Calculated properties

compound; case; theory; remark; Arrhenius activation energy for molecular desorption (250 °C) [eV]; log10(A_des / s⁻¹) for molecular desorption at 250 °C; lg(k_des/s⁻¹), molecular desorption, T = 150 °C; lg(k_des/s⁻¹), molecular desorption, T = 250 °C
methylated amorphous SiO2 with 2.8 Si-CH3/nm² and 1.4 OH/nm² (model of SiOCH); "bis(ethylcyclopentadienyl)ruthenium adsorbed on a full inhibitor layer of methanesulfonic acid (bound by MeSO3H + OH* → CH3SO3* + H2O; 0.7 per nm²), lateral cell area: 1.45 nm²"; transition-state theory on r2SCAN+rVV10; "not checked against measurements; one patch of a glass that a learned potential made; the slab may have a lower form; with estimated vibrations"; 0.54; 18.2; 11.7; 13.0